[r2SCAN+U] Ga2CrPuO8 (No. 65): formation enthalpy = -2.2 eV per atom
[r2SCAN] MgFe3Ru3P4 (P-6m2): formation enthalpy = -0.5 eV per atom
[r2SCAN] CrMn2Pt9 (P4/mmm): formation enthalpy = -0.5 eV per atom
[r2SCAN+rVV10] Rb2BaPbSb2 (No. 26): formation enthalpy = -0.7 eV per atom
[r2SCAN] ScHf2Fe4Ge4 (Immm): formation enthalpy = -0.5 eV per atom
[r2SCAN] CaEuP2O7 (No. 2): formation enthalpy = -3.0 eV per atom
[r2SCAN] Mn6NiPdN2 (No. 123): formation enthalpy = -0.5 eV per atom
[r2SCAN+rVV10] TlInICl (No. 160): formation enthalpy = -0.8 eV per atom